DFT results

| Compound | Space group | Method | Remark | Result |
|---|---|---|---|---|
| AgCrK4Sb2 | Pmma, orthorhombic | r²SCAN | - | E_f -0.4 eV per atom |
| IrSn4 | P3121 | r²SCAN | - | total magnetic moment per atom 0.0 μB per atom |
| CdRh2Fe | Fm-3m, cubic | r²SCAN | - | maximum atomic magnetic moment μ_max 3.45 Bohr magnetons; magnetization 0.90 T; absolute DOS spin polarization at EF 43 %; E(lowest non-FM order) − E(FM) 227 meV per magnetic atom |
| Be11Ir6Gd2 | R-3m, rhombohedral | r²SCAN | - | shear modulus of elasticity 71 GPa; modulus of elasticity 186 GPa |
| PdAgNa5F8 | Immm, orthorhombic | r²SCAN | - | atomic volume 13 A^3/atom |
| PbHg2Cl6 | P-31m | r²SCAN+rVV10 | - | mass density 5.49 g/cm^3; signed distance to the hull of all other phases (positive above) 50 meV atom⁻¹; E_coh per atom 2.39 eV per atom |
| Cs2KSb | Fm-3m | r²SCAN+rVV10 | - | E_f -0.5 eV per atom |
| ZnSrNF | P4/nmm, tetragonal | HSE | - | calculated band gap Eg 2.5 eV |
| Mg2AgCsTe3 | Ama2, orthorhombic | r²SCAN+rVV10 | - | calculated direct gap Eg^dir 1.34 eV |
| SrCO3 | P41212, tetragonal | HSE | - | calculated band gap Eg 7.1 eV |
| AuPdCa2 | Fm-3m, cubic | r²SCAN | - | total magnetic moment per atom 0.0 μB per atom |
| Mn3Au11 | C2/m | r²SCAN | - | E_f -0.2 eV per atom |
| MnBeLi3N4 | P-42m, tetragonal | GGA-PBE | - | total magnetic moment per atom 0.0 μB per atom |
| La2CsF7 | I4/mmm, tetragonal | a learned potential, on a structure that the potential relaxed and DFT didn't | - | MLIP-relaxed volume (no DFT relaxation) 16.74 A^3/atom; ΔEf with both energy and relaxation from an ML potential instead of DFT -4.047 eV per atom; energy relative to competing phases from a machine-learning potential, on a geometry optimized with the potential but not with DFT 141 meV atom⁻¹ |
| BiCaNa | P4/nmm, tetragonal | HSE | - | calculated band gap Eg 0.7 eV |
| Heusler SnHfNi2 | - | r²SCAN | - | total magnetic moment per atom 0.0 μB per atom |
| Ca(ClO4)2·4H2O | P-1, triclinic | r²SCAN+D3 | - | total magnetic moment per atom 0.0 μB per atom |
| HoCsS2 | R-3m, rhombohedral | G₀W₀@r²SCAN | 4f levels left out | lowest direct Eg^QP (G0W0 from r2SCAN) 4.43 eV; lowest direct bandgap relative to the fundamental bandgap (one-shot GW from r2SCAN) 0.63 eV |
| Pt5Gd3Se | I4/mmm, tetragonal | r²SCAN | - | shear modulus of elasticity 52 GPa; modulus of elasticity 137 GPa |
| GaTlO2 | P41212, tetragonal | r²SCAN | - | total magnetic moment per atom 0.0 μB per atom |
| Pd7Re | Fm-3m, cubic | r²SCAN | - | maximum atomic magnetic moment μ_max 1.28 Bohr magnetons; magnetization 0.21 T; absolute DOS spin polarization at EF 7 %; E(lowest non-FM order) − E(FM) 92 meV per magnetic atom |
| YSiTe3 | P21/c, monoclinic | r²SCAN | - | total magnetic moment per atom 0.0 μB per atom |
| YPtSi | P63/mmc | r²SCAN | - | mass density 8.63 g/cm^3; E_coh per atom 6.08 eV per atom; electronic density of states at the Fermi level N(EF) 0.754 per eV per atom |
| RbBaPdS7 | C2/m | r²SCAN+rVV10 | - | total magnetic moment per atom 0.0 μB per atom |